Simulation summary

Formula, Space group, Theory, Formation energy per Mg atom by the RPA [eV]
MgAuGa, P-62m, derived from the RPA on formation and cohesion (on PBEsol's orbitals), -1.31